When MnVO3(SO4) (P1) is calculated with r²SCAN+U+rVV10, the net magnetization is 0.00 μB per atom.